Calculations on the reaction Rh(C2H4)(Cp)* → Rh(C2H4)* + (Cp)* on Rh(100) with harmonic transition-state theory on r2SCAN+rVV10//rev-vdW-DF2 (remark: the same calculation in rev-vdW-DF2 missed its lab check on barriers; a bond is so stretched that an adsorbate may be little more than its pieces; a pose with a barely broken bond is lower; the barrier may be far too high, as the path may not begin at the reactant's lowest pose) yield a log10 of the rate constant of the forward reaction in s⁻¹ at 200 °C of 3.9, a log10 of the rate constant of the forward reaction in s⁻¹ at 300 °C of 5.6 and a log10 of the rate constant of the forward reaction in s⁻¹ at 400 °C of 6.8.
With harmonic transition-state theory on r2SCAN+rVV10//rev-vdW-DF2, we obtain for the reaction Ru(C2H5)(Cp)* → Ru(Cp)* + C2H5* on Ru(10-11) (remark: the same calculation in rev-vdW-DF2 missed its lab check on barriers; an adsorbate's ring lies on the surface, and has nearly left its metal; the barrier may be too low, as DFT didn't follow the whole path; the barrier may be far too high, as the path may not begin at the reactant's lowest pose) a log10 of the rate constant of the forward reaction in s⁻¹ at 200 °C of 6.2, a log10 of the rate constant of the forward reaction in s⁻¹ at 300 °C of 7.3 and a log10 of the rate constant of the forward reaction in s⁻¹ at 400 °C of 8.0.
Calculations on the reaction SiH3Cl* → SiH3* + Cl* on Si-terminated CoSi2(111) precovered with 9.9 Cl per nm² (1.12 nm² cell) with harmonic transition-state theory on r2SCAN+rVV10//rev-vdW-DF2 (remark: the same calculation in rev-vdW-DF2 missed its lab check on clean surfaces' barriers; the surface itself rearranges; the layer has a lower arrangement that the search missed; the saddle has no imaginary mode on a rigid slab; the layer rearranges into a higher form than its reference, and a lower one may exist; may include a further rebuilding of the surface; DFT didn't follow the whole path) yield a log10 of the rate constant of the forward reaction in s⁻¹ at 200 °C of -25.7, a log10 of the rate constant of the forward reaction in s⁻¹ at 300 °C of -19.5 and a log10 of the rate constant of the forward reaction in s⁻¹ at 400 °C of -15.2.
With harmonic transition-state theory on RPBE//rev-vdW-DF2, we obtain for decomposition of adsorbed Hf(NH₂)(HF)F₂ to adsorbed Hf(NH₂)F₂ and adsorbed HF on Hf/N-terminated HfN(100) (remark: freeing the products takes more than this barrier; a reactant or product has no intact minimum) a log10 of the rate constant of the forward reaction in s⁻¹ at 200 °C of 13.0, a log10 of the rate constant of the forward reaction in s⁻¹ at 300 °C of 13.1 and a log10 of the rate constant of the forward reaction in s⁻¹ at 400 °C of 13.1.
With harmonic transition-state theory on RPBE//rev-vdW-DF2, we obtain for H loss from Ti(CH3)Cl3* to form Ti(CH2)Cl3* and H* on the Si-terminated (111) facet of C54-type TiSi2 already bearing 17.6 Ti adatoms per nm² (supercell area of 1.36 nm²) (remark: the program warned about an electronic state; it may split as it lands; may be too fast, as any rise to the separated fragments isn't counted) a log10 of the rate constant of the forward reaction in s⁻¹ at 200 °C of 9.3, a log10 of the rate constant of the forward reaction in s⁻¹ at 300 °C of 9.9 and a log10 of the rate constant of the forward reaction in s⁻¹ at 400 °C of 10.4.
With harmonic transition-state theory on RPBE//rev-vdW-DF2, we obtain for the reaction IrO(Cp)* → Ir(Cp)* + O* on Ir(111) (remark: an adsorbate's ring lies on the surface, and has nearly left its metal; the barrier may be far too high, as the path may not begin at the reactant's lowest pose) a log10 of the rate constant of the forward reaction in s⁻¹ at 200 °C of 12.1, a log10 of the rate constant of the forward reaction in s⁻¹ at 300 °C of 12.5 and a log10 of the rate constant of the forward reaction in s⁻¹ at 400 °C of 12.8.
With harmonic transition-state theory on rev-vdW-DF2, we obtain for MoCl4* → MoCl3* + Cl* on Mo(110) already carrying 10.7 × 10¹⁴ CO/cm² (supercell area of 1.12 nm²) (remark: this method missed its lab check on clean surfaces' barriers; it may split as it lands; a ligand has nearly left the adsorbed molecule; the saddle has no imaginary mode on a rigid slab; may be too fast, as any rise to the separated fragments isn't counted) a log10 of the rate constant of the forward reaction in s⁻¹ at 200 °C of 8.7, a log10 of the rate constant of the forward reaction in s⁻¹ at 300 °C of 9.1 and a log10 of the rate constant of the forward reaction in s⁻¹ at 400 °C of 9.5.
Calculations on the reaction Al(N(CH3)2)2(iPr-amd)* → Al(N(CH3)2)2* + iPr-amd* on Al/Cu-terminated η2-CuAl(001) (axes b < c < a) (iPr-amd: N,N'-diisopropylacetamidinate) with harmonic transition-state theory on r2SCAN+rVV10//rev-vdW-DF2 (remark: the same calculation in rev-vdW-DF2 missed its lab check on barriers; DFT didn't follow the whole path) yield a log10 of the rate constant of the forward reaction in s⁻¹ at 200 °C of -3.3, a log10 of the rate constant of the forward reaction in s⁻¹ at 300 °C of -0.7, a log10 of the rate constant of the forward reaction in s⁻¹ at 400 °C of 1.2, a log10 of the reverse reaction rate per site in s⁻¹ at unit coverages and 300 °C of -7.0 and a log10 of the reaction probability per incident gas molecule at 300 °C of 0.0.